First-principles data

hybrid DFT (HSE06) run on rhombohedral InAlTe2 (space group R3m) (remark: doubtful: it includes the strain energy of another functional's geometry) finished: formation energy = -0.37 eV/atom
DFT (PBEsol) run on Ca2In (space group Pnma) finished: formation energy = -0.40 eV/atom
WC run on tetragonal CrCo2Ge (space group P4/mmm) (remark: doubtful: it includes the strain energy of another functional's geometry) finished: formation energy = -0.07 eV/atom
WC run on cubic Mg2Ga6N (space group Fm-3m) (remark: doubtful: it includes the strain energy of another functional's geometry) finished: formation energy = 0.11 eV/atom
DFT (PBEsol) run on cubic CuCr5Se8 (space group F-43m) finished: formation energy = -0.42 eV/atom
DFT (PBEsol) run on monoclinic Rh6PdCu (space group C2/m), C2/m ordering, 83% unlike pairs finished: formation energy = 0.06 eV/atom
DFT (PBEsol) run on tetragonal Hf5Mo2 (space group I4/mmm) finished: formation energy = 0.01 eV/atom
hybrid DFT (HSE06) run on Ba4AgP (space group P2/m) (remark: doubtful: it includes the strain energy of another functional's geometry) finished: formation energy = -0.51 eV/atom